tetragonal PdAuIn2 (110) (P4/mmm), d_slab = 4.7 Å by BEEF-vdW (remark: doubtful: the k-mesh, or the interpolation on it, may be too coarse) => work function Φ 4.59 eV
hexagonal niobium ditelluride (P63/mmc), two-dimensional crystal, layer count 2 by HSE06+D3(BJ) (remark: doubtful) => work function Φ 5.34 eV
trigonal Eu2O2S (10-11) (P-3m1), d_slab = 11.9 Å by PBEsol => work function Φ 2.52 eV
Li4CuNCl2 (Immm), (100) surface, 9.0 Å film by LDA => work function Φ 3.29 eV
La3Rh2In3 (P-62m), (10-10) surface, 6.6 Å film by PBEsol => work function Φ 3.13 eV
triclinic CuClI (100) (P-1), d_slab = 12.1 Å by HSE06 => work function Φ 6.45 eV
monoclinic Y8IrZn2 (100) (C2/m), d_slab = 8.4 Å by HSE12s => work function Φ 3.19 eV
tetragonal MoCuAl4 (101) (P4/mmm), d_slab = 16.9 Å by vdW-DF3-opt1 => work function Φ 4.47 eV
rhombohedral Cu6Al (10-11) (R-3m), d_slab = 11.2 Å by BEEF-vdW => work function Φ 4.58 eV
trigonal Co3AuSn2 (10-10) (P-3m1), d_slab = 14.9 Å by LDA => work function Φ 4.57 eV
tetragonal AgCuAl3 (110) (I4mm), d_slab = 11.9 Å by r2SCAN => work function Φ 4.35 eV
ZrNbTe4 (C2/m), sheet, 2 layers by rev-vdW-DF2 => work function Φ 4.73 eV
rhombohedral Ni2CuAl5 (11-20) (R3m), d_slab = 6.9 Å by OFR2 => work function Φ 4.26 eV
tetragonal Ru4Rh5 (110) (I4/mmm), d_slab = 11.3 Å by r2SCAN => work function Φ 5.15 eV
SrMnSi (P4/nmm), (100) surface, 5.9 Å film by LDA => work function Φ 3.03 eV
rhombohedral Ta3Ru4Al (11-20) (R-3m), d_slab = 4.4 Å by HSE06 => work function Φ 4.56 eV
NiAuIn2 (P-3m1), (11-20) surface, 8.3 Å film by r2SCAN => work function Φ 4.28 eV
hexagonal RuIr (11-20) (P-6m2), d_slab = 5.4 Å by r²SCAN+SOC => work function Φ 4.70 eV
Ti2VMo2, (0001)-oriented slab, with a thickness of about 14 Å, orientation given in the ordered crystal's own axes by TM => work function Φ 3.62 eV
cubic TiCrMnAl (110) (F-43m), d_slab = 4.2 Å by PBEsol => work function Φ 4.39 eV
monoclinic La3IrPt2 (100) (C2/m), d_slab = 13.7 Å by HSE06 => work function Φ 3.08 eV
Sc5Al3 (I4/mmm), (100) surface, 8.7 Å film by PBEsol => work function Φ 3.49 eV
trigonal PdSeS (P3m1), two-dimensional crystal, layer count 5 by rev-vdW-DF2 (remark: doubtful) => work function Φ 5.18 eV
monoclinic Hf3Ti2Se8Te2 (Cm), two-dimensional crystal, 1-layer by rVV10 => work function Φ 5.23 eV